rhombohedral ZnNi2Sm (space group R-3m) was studied in DFT-PBE (remark: 4f levels left out), where its computed band gap equals 0.00 eV. Within G0W0 with the Bethe-Salpeter equation (from r²SCAN), tetragonal KH4F5 (space group P422) (remark: estimated for the indirect exciton, with the direct one at 10.86 eV) is found to have a computed Eg^opt (G0W0+BSE) of 10.72 eV. Within hybrid DFT (HSE06), Li4PbO4 (space group C2) is found to have a computed smallest direct gap of 3.02 eV. rhombohedral Pd2KS3 (space group R-3m) was studied in hybrid DFT (HSE06), where its volume per atom equals 23.1 Å³/atom. K3Fe5S9 (space group P-3m1) was studied in r²SCAN+rVV10, where its net magnetic moment μ equals 0.00 μB per atom. rhombohedral Nb2CrMgO6 (space group R3) was studied in DFT (r2SCAN), where its heat of formation equals -2.54 eV/atom. tetragonal AlLiSiTe4 (space group I-4) was studied in HSEsol, where its volume per atom equals 31.0 Å³/atom. rhombohedral InRh5Ba3 (space group R-3m) was studied in DFT (r2SCAN), where its heat of formation equals -0.24 eV/atom. When UO2Cl2 (Pnma) is measured, the density is 5.43 g/cm³. Within r²SCAN+rVV10, UO2Cl2 (space group Pnma) is found to have a crystal density of 5.46 g/cm³, a formation energy with respect to competing phases of -82 meV per atom and an E_coh of 5.51 eV/atom. hexagonal Mn2AsF (space group P-6m2) was studied in DFT (r2SCAN), where its net magnetic moment μ equals 0.00 μB per atom. tetragonal Bi5Ca4Na7 (space group I-4) was studied in hybrid DFT (HSE06), where its computed smallest direct gap equals 1.28 eV. Within hybrid DFT (HSE06), ScPtP (space group Pnma) is found to have a net magnetic moment μ of 0.00 μB per atom.